Calculated properties

a parallel bilayer of WSe2 in AbA BcB stacking, at +2% biaxial strain, sites lettered from the bottom, anions in capitals; rev-vdW-DF2 with spin-orbit coupling (remark: not checked against measurements); energy spacing between the highest and second-highest valence bands at K: 70 meV; ΔV (electrostatic potential averaged over atomic sites, top layer − bottom layer): -58.9 mV
parallel-stacked bilayer H-MoTe2 (AbA BcB), ε_biaxial = -1%, registry given bottom first, anions in caps; rev-vdW-DF2 with spin-orbit coupling (remark: not checked against measurements); energy spacing between the highest and second-highest valence bands at K: 65 meV; ΔV (electrostatic potential averaged over atomic sites, top layer − bottom layer): -50.0 mV